V₃TeSe₅ in Cm, No. 8
functional: DFT (LDA)
density of states within about 0.4 eV of the Fermi level: 0.618 states/eV per atom

Y₃Ag₃Ga₈ in C2/m, No. 12, lanthanum-on-yttrium substitution (17-fold site), 1 in every 6 substituted
functional: AM05
density of states within about 0.4 eV of the Fermi level: 0.290 states/eV per atom

Zr₂Si in I4/mcm, No. 140, lead-on-silicon substitution, 1 in every 8 substituted
functional: DFT (LDA)
density of states within about 0.4 eV of the Fermi level: 0.629 states/eV per atom

Sr2Ir2GaSi in P4mm, Al substituting for Si, 1 in 4
functional: DFT (r2SCAN)
density of states within about 0.4 eV of the Fermi level: 0.421 states/eV per atom

TaFeCo₄ in F4̄3m, No. 216, neutral iron antisite on the cobalt site, 24 atoms/cell
functional: DFT (r2SCAN)
density of states within about 0.4 eV of the Fermi level: 0.985 states/eV per atom
spin polarisation near the Fermi level: -55.27 %
net spin moment of the cell: 35.37 μB
largest spin moment on one atom: 2.995 μB

TiSi2 in P3212, Zn substituting for Si, 1 in 18
functional: SOGGA
density of states within about 0.4 eV of the Fermi level: 0.493 states/eV per atom

CaAu₁₀Ag₂ in P1̄, No. 2, zinc-on-silver substitution, 1 in every 4 substituted
functional: DFT (r2SCAN)
density of states within about 0.4 eV of the Fermi level: 0.259 states/eV per atom

Ti₃AlC₂ in P6₃/mmc, No. 194, boron-on-carbon substitution, 1 in every 16 substituted
functional: DFT-PBEsol
density of states within about 0.4 eV of the Fermi level: 0.336 states/eV per atom

PdAu₁₂In₆ in R3̄, No. 148
functional: v2-sregTM
density of states within about 0.4 eV of the Fermi level: 0.291 states/eV per atom

Ba2TaRuO6 in P4/mmm, N substituting for O (next to 2 Ta), 1 in 24
functional: hybrid DFT (HSE06)
density of states within about 0.4 eV of the Fermi level: 0.068 states/eV per atom
spin polarisation near the Fermi level: -99.93 %
net spin moment of the cell: 5 μB
largest spin moment on one atom: 0.825 μB

Y8NSe3S3 in R-3m, neutral Se vacancy, 30-atom cell
functional: DFT (r2SCAN)
density of states within about 0.4 eV of the Fermi level: 0.386 states/eV per atom

Sr₂PtPd₃Si₄ in C222, No. 21, neutral palladium vacancy (4-fold site), 30 atoms/cell
functional: DFT (r2SCAN)
density of states within about 0.4 eV of the Fermi level: 0.444 states/eV per atom